Simulation summary

PBEsol, for the best-conducting or the mean polarisation gives trigonal vanadium disulfide in P3̄m1, trigonal (wavelength: 633, thickness: 200) an energy of the lowest plasmon for the best-conducting or the mean polarisation of 7.74 eV.
r2SCAN meta-GGA predicts that Heusler LiNi₂Ge has a mean absorption of a small sphere in water from 700 to 1350 nm of 7.8 μm² per μm³ and a mean absorption of a small sphere in water from 400 to 700 nm of 25.2 μm² per μm³.
r2SCAN+D4 predicts that stibioclaudetite (SbAsO₃) in P2₁/c, monoclinic has a calculated least direct gap of 3.95 eV.
r2SCAN+U predicts that rhombohedral Li₃V₂(PO₄)₃ has a largest atomic moment of 1.57 μB and a magnetisation of 0.21 T.
r2SCAN+rVV10 gives rhombohedral K₂SnGeH₆ in R3m, rhombohedral a density of 2.54 g/cm³, an energy above competing phases of 90 meV/atom and a cohesive energy of 2.43 eV/atom.
r2SCAN+D4 predicts that hexagonal gallium(II) sulfide has a calculated excess of a free layer's least direct gap over its band gap of 0.44 eV, a depth of a free layer's highest filled level below the vacuum's of 6.46 eV, a step in the vacuum level across a free layer of 0.00 eV, a calculated excess of a free layer's band gap over the crystal's of 0.90 eV and a net moment of a free layer of 0 μB per nm².
DFT (PBEsol) predicts that orthorhombic WCrCo₂B₂ in Pmn2₁, orthorhombic (wavelength: 450, thickness: 10) has a least plasma energy over polarisations of 1.66 eV, a ratio of the second-greatest to the greatest of the three principal plasma energies of 0.87, a reflectance at 450 nm of 57 %, a plasmonic quality −ε1/ε2 at 450 nm of 0.10, a lightness L* of 82 and a redness a* of 1.
r2SCAN+rVV10 predicts that hexagonal BaCu₂Si in P6₃/mmc, hexagonal has a share of sunlight that a flat surface absorbs of 46 %, a plasmonic quality −ε1/ε2 at 633 nm of 0.48, a reflectance at 633 nm of 58 %, a transmittance of daylight through a film 10 nm thick of 44 %, a contrast of the reflectance between polarisations at 633 nm of 28 points and a ratio of the second-greatest to the greatest of the three principal plasma energies of 1.
r2SCAN+rVV10 predicts that rhombohedral In₂P₂S₆ in R3, rhombohedral has a net magnetic moment of 0.00 μB/atom.
Experimentally, BaRh2Ge4S6 (orthorhombic) has a density of 5.36 g/cm³ (calculated from X-ray cell). r2SCAN meta-GGA predicts that orthorhombic BaRh₂Ge₄S₆ in Pbca, orthorhombic has a density of 5.27 g/cm³, an energy above competing phases of 13 meV/atom and a cohesive energy of 4.43 eV/atom.
r2SCAN+rVV10 gives triclinic KNa₂PO₄ in P1̄, triclinic a formation energy of -2.41 eV/atom.
r2SCAN meta-GGA predicts that trigonal InGeP in P3m1, trigonal has a density of 4.88 g/cm³, an energy above competing phases of 32 meV/atom and a cohesive energy of 3.44 eV/atom.